Compound & Space group & Functional & Result \\
\hline
Li10AuN3 & P-6m2 & DFT-r2SCAN & m$_{h}$ (∥ ab) 1.3 mₑ; c-axis hole effective mass 2.9 mₑ \\
CsBeBr3 & C2/m & r2SCAN+rVV10 & hole effective mass along a direction 13° from [10$\bar{1}$] 3.1 mₑ; hole effective mass along b 4.2 mₑ; hole effective mass along a direction 24° from [101] 6.8 mₑ \\
Cd2PaPuO8 & Cmmm & DFT-r2SCAN & hole effective mass along the a axis 0.78 mₑ; c-axis hole effective mass 5.8 mₑ; hole effective mass along b 29 mₑ \\
Rb$_{3}$AlSb$_{2}$ & Ibam & r2SCAN+rVV10 & c-axis hole effective mass 0.58 mₑ; hole effective mass along the a axis 0.80 mₑ; hole effective mass along b 26 mₑ \\
SrGe$_{2}$VO$_{7}$ & C2 & r2SCAN+U & hole effective mass along a direction 2° from [101] 7.5 mₑ; hole effective mass along a direction 20° from [10$\bar{1}$] 33 mₑ; hole effective mass along b 39 mₑ \\
K3Na2TlF6 & C2/m & DFT-r2SCAN & hole effective mass along b 1.3 mₑ; c-axis hole effective mass 15 mₑ \\
RbEr(SO$_{4}$)$_{2}$ & P$\bar{3}$ & DFT-r2SCAN & m$_{h}$ (∥ ab) 8.1 mₑ; c-axis hole effective mass 17 mₑ \\
Na$_{3}$LiAt$_{4}$ & Cmmm & r2SCAN+rVV10 & c-axis hole effective mass 1.3 mₑ; hole effective mass along b 1.4 mₑ; hole effective mass along the a axis 1.6 mₑ \\